{"compound": "Co21Ge2B6", "space_group": "Fm-3m", "method": "DFT-r2SCAN", "shear modulus [GPa]": 89, "Young's modulus [GPa]": 236}
{"compound": "YZn", "space_group": "Cmcm", "method": "DFT-r2SCAN", "shear modulus [GPa]": 31, "Young's modulus [GPa]": 80}
{"compound": "KMg₂Al₂SbTe₄", "space_group": "C2", "method": "r2SCAN+rVV10", "shear modulus [GPa]": 9, "Young's modulus [GPa]": 24}
{"compound": "Bi₃In₃O₂F₁₄", "space_group": "Pc", "method": "r2SCAN+rVV10", "shear modulus [GPa]": 33, "Young's modulus [GPa]": 88}
{"compound": "digallium tritelluride", "space_group": "Imm2", "method": "DFT-r2SCAN", "shear modulus [GPa]": 17, "Young's modulus [GPa]": 42}
{"compound": "Ti5Si3Te", "space_group": "P21/c", "method": "DFT-r2SCAN", "shear modulus [GPa]": 82, "Young's modulus [GPa]": 202}
{"compound": "CoNi₃Pt₈", "space_group": "P-3m1", "method": "DFT-r2SCAN", "shear modulus [GPa]": 90, "Young's modulus [GPa]": 239}
{"compound": "BaReO₄", "space_group": "Cmcm", "method": "DFT-r2SCAN", "shear modulus [GPa]": 59, "Young's modulus [GPa]": 154}